Computed values

With r2SCAN meta-GGA, we obtain for monoclinic RbZn2P3O10 in No. 15 a nearest-neighbour P–O distance of 1.50 Å, a nearest-neighbour Zn–O distance of 1.92 Å and a nearest-neighbour Rb–O distance of 2.94 Å.
Calculations on Ba2Gd2Si4O13 in C2/c with r2SCAN meta-GGA yield a nearest-neighbour Si–O distance of 1.59 Å, a nearest-neighbour Gd–O distance of 2.29 Å and a nearest-neighbour Ba–O distance of 2.67 Å.
With r2SCAN meta-GGA, we obtain for Ca2Mg3Cd in P63/mmc a nearest-neighbour Mg–Cd distance of 3.04 Å and a nearest-neighbour Ca–Mg distance of 3.54 Å.
Calculations on LiCaMnF6 in C2/c with r2SCAN+U yield a nearest-neighbour Mn–F distance of 1.83 Å, a nearest-neighbour Li–F distance of 1.95 Å and a nearest-neighbour Ca–F distance of 2.25 Å.
With r2SCAN meta-GGA, we obtain for monoclinic Y2RuGeSi in No. 12 a nearest-neighbour Ru–Ge distance of 2.45 Å, a nearest-neighbour Ru–Si distance of 2.50 Å, a nearest-neighbour Y–Ge distance of 2.91 Å and a nearest-neighbour Y–Si distance of 2.93 Å.
Calculations on orthorhombic HfMn2Al10 in No. 63 with r2SCAN meta-GGA yield a nearest-neighbour Mn–Al distance of 2.51 Å, a closest Al–Al contact distance of 2.58 Å and a nearest-neighbour Hf–Al distance of 3.02 Å.
Calculations on tetragonal LaZrSb in No. 129 with r2SCAN+rVV10 yield a nearest-neighbour Zr–Sb distance of 3.03 Å and a nearest-neighbour La–Sb distance of 3.27 Å.
With r2SCAN meta-GGA, we obtain for cubic ZrRuPdAl in No. 216 a nearest-neighbour Ru–Al distance of 2.74 Å, a nearest-neighbour Zr–Pd distance of 2.74 Å and a nearest-neighbour Zr–Ru distance of 2.74 Å.